DFT results

* amorphous mixed oxide of indium, gallium and zinc in the atomic proportions 3:2:1, O atom (bonded to 2 In and 1 Ga; to 3 In and 1 Ga without the defect; 2.47 Å from the defect) at interstitial H (charge -1; as H on metal; nearest metals In at 1.8 Å, Ga at 1.9 Å, Ga at 2.3 Å, In at 2.6 Å and Ga at 3.7 Å): r2SCAN (remark: not checked against measurements; a learned potential made the glass; usually not the lowest form at this charge; includes a lasting rearrangement of the glass; without the cell's charged background, about 0.2 eV higher per unit of positive charge; with the core hole its sign may differ) initial-state O 1s binding-energy shift (relative to its element's mean in the defect-free film) -0.37 eV, initial-state O 1s binding-energy shift (relative to the same atom without the defect) -0.41 eV